## Pt2CrO6 (P42/mnm)
r2SCAN+U results
net moment: 0.22 μB per atom

## hP12-WB2
DFT-r2SCAN results
net moment: 0.00 μB per atom